Computed values

harmonic transition-state theory on rev-vdW-DF2 gives the reaction Al(C2H5)2(dmap)* → Al(C2H5)2* + dmap* on Al/Cu-terminated η2-CuAl(001) (axes b < c < a) (dmap: 1-dimethylamino-2-propoxide) (remark: this method missed its lab check on barriers; no saddle was found on the path) a log10 of the forward rate constant in s⁻¹ (200 °C) of 5.0, a log10 of the forward rate constant in s⁻¹ (300 °C) of 6.7, a log10 of the forward rate constant in s⁻¹ (400 °C) of 7.9, a log10 of the backward rate constant in s⁻¹ (300 °C, per site at unit coverages) of 8.8 and a log10 of the reaction probability per collision from the gas (300 °C) of 0.0. harmonic transition-state theory on optB88-vdW//rev-vdW-DF2 predicts that the reaction Ti(CH3)2* → Ti(CH3)* + CH3* on Si-terminated C49-TiSi2(021) (axes a < c < b) (remark: the same calculation in rev-vdW-DF2 missed its lab check on barriers; a bond is so stretched that an adsorbate may be little more than its pieces) has a log10 of the forward rate constant in s⁻¹ (200 °C) of 12.5, a log10 of the forward rate constant in s⁻¹ (300 °C) of 12.5 and a log10 of the forward rate constant in s⁻¹ (400 °C) of 12.5. harmonic transition-state theory on optB88-vdW//rev-vdW-DF2 gives the reaction Cu(acac)2* → Cu(acac)* + acac* on Al-terminated θ-CuAl2(001) (acac: acetylacetonate) (remark: the same calculation in rev-vdW-DF2 missed its lab check on barriers; the surface itself rearranges; the saddle has no imaginary mode on a rigid slab; it probably has a faster way to split; an earlier saddle may be higher) a log10 of the forward rate constant in s⁻¹ (200 °C) of 8.2, a log10 of the forward rate constant in s⁻¹ (300 °C) of 9.0 and a log10 of the forward rate constant in s⁻¹ (400 °C) of 9.6. harmonic transition-state theory on RPBE//rev-vdW-DF2 predicts that the reaction dmbd* → CH3C(CH)C(CH2)CH3* + H* on Al/Ru-terminated RuAl(110) (dmbd: 2,3-dimethylbutadiene) has a log10 of the forward rate constant in s⁻¹ (200 °C) of 8.7, a log10 of the forward rate constant in s⁻¹ (300 °C) of 9.4, a log10 of the forward rate constant in s⁻¹ (400 °C) of 10.0, a log10 of the backward rate constant in s⁻¹ (300 °C, per site at unit coverages) of 8.6 and a log10 of the reaction probability per collision from the gas (300 °C) of -2.6. harmonic transition-state theory on RPBE//rev-vdW-DF2 predicts that the reaction Ru(C2H5)Cp(CO)2* + O* → Ru(cyclo[CCHCHCHCH])(C2H5)(CO)2* + OH* on Ru(10-15) precovered with 5.9 O per nm² (lateral cell area: 1.69 nm²) (remark: the layer rearranges into a higher form than its reference, and a lower one may exist; the barrier may be far too high, as the path may not begin at the reactant's lowest pose; the search may have missed a lower arrangement of the layer; may be too fast, as any rise to the separated fragments isn't counted) has a log10 of the forward rate constant in s⁻¹ (200 °C, per site at unit coverages) of -0.9, a log10 of the forward rate constant in s⁻¹ (300 °C, per site at unit coverages) of 1.7 and a log10 of the forward rate constant in s⁻¹ (400 °C, per site at unit coverages) of 3.6. harmonic transition-state theory on RPBE//rev-vdW-DF2 gives the reaction Hf(cyclo[C(CH2)CHCHCHCH])(CH3O)(MeCp)(CH3)* → Hf(CH3O)(MeCp)(CH3)* + cyclo[C(CH2)CHCHCHCH]* on Si-terminated HfSi(210) (axes b < c < a) (remark: an adsorbate's ring lies on the surface, and has nearly left its metal) a log10 of the forward rate constant in s⁻¹ (200 °C) of 6.4, a log10 of the forward rate constant in s⁻¹ (300 °C) of 7.4 and a log10 of the forward rate constant in s⁻¹ (400 °C) of 8.2. harmonic transition-state theory on rev-vdW-DF2 predicts that the reaction Ir(PF3)* → Ir* + PF3* on Si-terminated IrSi(011) (axes b < a < c) precovered with 10.2 P per nm² (lateral cell area: 1.57 nm²) (remark: this method missed its lab check on clean surfaces' barriers) has a log10 of the forward rate constant in s⁻¹ (200 °C) of -3.4, a log10 of the forward rate constant in s⁻¹ (300 °C) of -0.4 and a log10 of the forward rate constant in s⁻¹ (400 °C) of 1.8. harmonic transition-state theory on r²SCAN+rVV10//rev-vdW-DF2 predicts that CH2CHCH2* dissociation to CH2CHCH* and H* on the Al/Rh-terminated RhAl(110) surface at a preadsorbed AlCl coverage of 5.9 nm⁻² (lateral cell area: 1.01 nm²) (remark: the same calculation in rev-vdW-DF2 missed its lab check on clean surfaces' barriers; an adsorbed state may be short-lived; a lower path, on which other bonds change too, may exist; only an estimate, as no saddle converged) has a log10 of the forward rate constant in s⁻¹ (200 °C) of -1.9, a log10 of the forward rate constant in s⁻¹ (300 °C) of 0.8, a log10 of the forward rate constant in s⁻¹ (400 °C) of 2.7 and a log10 of the backward rate constant in s⁻¹ (300 °C, per site at unit coverages) of 7.9. harmonic transition-state theory on r²SCAN+rVV10//rev-vdW-DF2 predicts that MoBr2_ads + H_ads → MoBr_ads + HBr_ads on mixed Mo/Si-terminated tetragonal MoSi2(110) (remark: the same calculation in rev-vdW-DF2 missed its lab check on barriers; no saddle, and the path may rise further) has a log10 of the forward rate constant in s⁻¹ (200 °C, per site at unit coverages) of -8.5, a log10 of the forward rate constant in s⁻¹ (300 °C, per site at unit coverages) of -4.6, a log10 of the forward rate constant in s⁻¹ (400 °C, per site at unit coverages) of -2.0 and a log10 of the backward rate constant in s⁻¹ (300 °C, per site at unit coverages) of 12.4. harmonic transition-state theory on r²SCAN+rVV10//rev-vdW-DF2 gives the dissociation of adsorbed SiHCH3 into adsorbed SiCH3 and H on the Si/Ti-terminated Ti5Si3(0001) surface (remark: the same calculation in rev-vdW-DF2 missed its lab check on barriers; run without spin, with rev-vdW-DF2's change with spin added; the program warned about an electronic state; the barrier may be too low, as DFT didn't follow the whole path) a log10 of the forward rate constant in s⁻¹ (200 °C) of 10.8, a log10 of the forward rate constant in s⁻¹ (300 °C) of 11.4, a log10 of the forward rate constant in s⁻¹ (400 °C) of 11.9 and a log10 of the backward rate constant in s⁻¹ (300 °C, per site at unit coverages) of 3.6. harmonic transition-state theory on RPBE//rev-vdW-DF2 gives the reaction Ta(CH3O)5* → Ta(CH3O)4* + CH3O* on N-terminated ε-TaN(10-11) a log10 of the forward rate constant in s⁻¹ (200 °C) of 10.1, a log10 of the forward rate constant in s⁻¹ (300 °C) of 10.6, a log10 of the forward rate constant in s⁻¹ (400 °C) of 10.9, a log10 of the backward rate constant in s⁻¹ (300 °C, per site at unit coverages) of 0.5 and a log10 of the reaction probability per collision from the gas (300 °C) of 0.0. harmonic transition-state theory on rev-vdW-DF2 gives the RhCl(CO)2* → RhCl(CO)* + CO* step on MnP-type RhSi(011) (setting b < a < c) with Si termination and 12.6 Si atoms nm⁻² of precoverage (lateral cell area: 1.58 nm²) (remark: this method missed its lab check on clean surfaces' barriers; the surface itself rearranges; an adsorbed state may be short-lived; it may split as it lands; the search may have missed a lower arrangement of the layer; only an estimate, as no saddle converged; may be too fast, as any rise to the separated fragments isn't counted) a log10 of the forward rate constant in s⁻¹ (200 °C) of 2.2, a log10 of the forward rate constant in s⁻¹ (300 °C) of 4.2 and a log10 of the forward rate constant in s⁻¹ (400 °C) of 5.6. harmonic transition-state theory on rev-vdW-DF2 predicts that the reaction CH3OH* → CH3O* + H* on Ir(111) precovered with 9.7 O per nm² (1.03 nm² cell) (remark: this method missed its lab check on clean surfaces' barriers; the layer rearranges into a higher form than its reference, and a lower one may exist; the barrier may be too high, as the path starts above the reactants' lowest state; the search may have missed a lower arrangement of the layer) has a log10 of the forward rate constant in s⁻¹ (200 °C) of -0.2, a log10 of the forward rate constant in s⁻¹ (300 °C) of 2.0, a log10 of the forward rate constant in s⁻¹ (400 °C) of 3.6 and a log10 of the backward rate constant in s⁻¹ (300 °C, per site at unit coverages) of 9.9. harmonic transition-state theory on r²SCAN+rVV10//rev-vdW-DF2 gives the reaction Zr(C2H4)Cp2Cl* → ZrCp2Cl* + C2H4* on Al-terminated D023-ZrAl3(110) (remark: the same calculation in rev-vdW-DF2 missed its lab check on barriers; a lower path, on which other bonds change too, may exist; the barrier may be far too high, as the path may not begin at the reactant's lowest pose) a log10 of the forward rate constant in s⁻¹ (200 °C) of 5.1, a log10 of the forward rate constant in s⁻¹ (300 °C) of 6.3, a log10 of the forward rate constant in s⁻¹ (400 °C) of 7.2 and a log10 of the backward rate constant in s⁻¹ (300 °C, per site at unit coverages) of 2.2. harmonic transition-state theory on RPBE//rev-vdW-DF2 gives the reaction WCl6* + AlH3* → WCl5* + AlH3Cl* on W(110) (remark: close to its periodic image, so may depend on the cell's size; the path may rise further; only an estimate, as no saddle converged; further bonds break past the saddle) a log10 of the forward rate constant in s⁻¹ (200 °C, per site at unit coverages) of 3.4, a log10 of the forward rate constant in s⁻¹ (300 °C, per site at unit coverages) of 4.8, a log10 of the forward rate constant in s⁻¹ (400 °C, per site at unit coverages) of 5.7 and a log10 of the backward rate constant in s⁻¹ (300 °C, per site at unit coverages) of -24.6. harmonic transition-state theory on RPBE//rev-vdW-DF2 predicts that CH3C(O)CHC(CH2)O(a) → CH3CCHC(CH2)O(a) + O(a) on the Al-terminated (10-11) face of Ni2Al3 has a log10 of the forward rate constant in s⁻¹ (200 °C) of 9.4, a log10 of the forward rate constant in s⁻¹ (300 °C) of 10.1, a log10 of the forward rate constant in s⁻¹ (400 °C) of 10.7 and a log10 of the backward rate constant in s⁻¹ (300 °C, per site at unit coverages) of 1.7. harmonic transition-state theory on rev-vdW-DF2 predicts that the reaction SiHCl3* → SiCl3* + H* on Si-terminated PtSi(011) (axes b < a < c) precovered with 15.8 Si per nm² (1.58 nm² cell) (remark: this method missed its lab check on clean surfaces' barriers; the saddle has no imaginary mode on a rigid slab; the search may have missed a lower arrangement of the layer; may be too fast, as any rise to the separated fragments isn't counted) has a log10 of the forward rate constant in s⁻¹ (200 °C) of 5.1, a log10 of the forward rate constant in s⁻¹ (300 °C) of 6.3, a log10 of the forward rate constant in s⁻¹ (400 °C) of 7.0 and a log10 of the reaction probability per collision from the gas (300 °C) of -6.2. harmonic transition-state theory on optB88-vdW//rev-vdW-DF2 predicts that the reaction SiH3N(CH3)2* → N(CH3)2* + SiH3* on Ni-terminated δ-Ni2Si(100) (axes b < a < c) precovered with 2.9 CH2CHCH2 per nm² (lateral cell area: 1.05 nm²) (remark: the same calculation in rev-vdW-DF2 missed its lab check on clean surfaces' barriers; the layer rearranges into a higher form than its reference, and a lower one may exist; it may split as it lands; the barrier may be too high, as the path starts above the reactants' lowest state; may be too fast, as any rise to the separated fragments isn't counted) has a log10 of the forward rate constant in s⁻¹ (200 °C) of 0.4, a log10 of the forward rate constant in s⁻¹ (300 °C) of 2.4 and a log10 of the forward rate constant in s⁻¹ (400 °C) of 3.8. harmonic transition-state theory on rev-vdW-DF2 gives H loss from Ni(CH2CHCH2)2* to give Ni(CH2CHCH2)(CH2CHCH)* and H* on the Si-terminated (111) facet of NiSi2 already carrying 5.2 I adatoms per nm² (lateral cell area: 1.15 nm²) (remark: this method missed its lab check on clean surfaces' barriers; may be too fast, as any rise to the separated fragments isn't counted) a log10 of the forward rate constant in s⁻¹ (200 °C) of 5.2, a log10 of the forward rate constant in s⁻¹ (300 °C) of 6.5, a log10 of the forward rate constant in s⁻¹ (400 °C) of 7.5 and a log10 of the reaction probability per collision from the gas (300 °C, if the layer doesn't block it) of 0.0. harmonic transition-state theory on rev-vdW-DF2 predicts that the reaction CH3OH* → CH2OH* + H* on Mo(321) precovered with 1.8 acac per nm² (1.67 nm² cell, acac: acetylacetonate) (remark: this method missed its lab check on clean surfaces' barriers; the layer has a lower arrangement that the search missed) has a log10 of the forward rate constant in s⁻¹ (200 °C) of 5.9, a log10 of the forward rate constant in s⁻¹ (300 °C) of 7.1, a log10 of the forward rate constant in s⁻¹ (400 °C) of 7.9 and a log10 of the backward rate constant in s⁻¹ (300 °C, per site at unit coverages) of 0.7. harmonic transition-state theory on r²SCAN+rVV10//rev-vdW-DF2 gives the dissociation of adsorbed ScBr3 into adsorbed ScBr2 and Br on Al/Sc-terminated Al3Sc(111) with 16.4 preadsorbed Al atoms per nm² (lateral cell area: 1.16 nm²) (remark: the same calculation in rev-vdW-DF2 missed its lab check on clean surfaces' barriers; the surface itself rearranges; the barrier may be too high, as the path starts above the reactants' lowest state; may be too fast, as any rise to the separated fragments isn't counted) a log10 of the forward rate constant in s⁻¹ (200 °C) of 4.0, a log10 of the forward rate constant in s⁻¹ (300 °C) of 5.5 and a log10 of the forward rate constant in s⁻¹ (400 °C) of 6.6. harmonic transition-state theory on RPBE//rev-vdW-DF2 gives the reaction Al(CH3)* → Al* + CH3* on Al-terminated Al3Ta(110) precovered with 17.2 Al per nm² (lateral cell area: 1.4 nm²) (remark: the saddle has no imaginary mode on a rigid slab) a log10 of the forward rate constant in s⁻¹ (200 °C) of 0.9, a log10 of the forward rate constant in s⁻¹ (300 °C) of 2.7 and a log10 of the forward rate constant in s⁻¹ (400 °C) of 4.0. harmonic transition-state theory on RPBE//rev-vdW-DF2 gives the reaction CH2* + O* → CH* + OH* on Rh(100) a log10 of the forward rate constant in s⁻¹ (200 °C, per site at unit coverages) of 4.9, a log10 of the forward rate constant in s⁻¹ (300 °C, per site at unit coverages) of 6.2, a log10 of the forward rate constant in s⁻¹ (400 °C, per site at unit coverages) of 7.1 and a log10 of the backward rate constant in s⁻¹ (300 °C, per site at unit coverages) of -0.8. harmonic transition-state theory on optB88-vdW//rev-vdW-DF2 predicts that IrCl(CO)3* dissociation to Ir(CO)3* and Cl* on the Al/Ir-terminated IrAl(110) surface at a preadsorbed CH3 coverage of 5.9 nm⁻² (lateral cell area: 1.02 nm²) (remark: the same calculation in rev-vdW-DF2 missed its lab check on clean surfaces' barriers; the saddle has no imaginary mode on a rigid slab; may be too fast, as any rise to the separated fragments isn't counted) has a log10 of the forward rate constant in s⁻¹ (200 °C) of 9.4, a log10 of the forward rate constant in s⁻¹ (300 °C) of 9.9, a log10 of the forward rate constant in s⁻¹ (400 °C) of 10.3 and a log10 of the reaction probability per collision from the gas (300 °C, if the layer doesn't block it) of 0.0.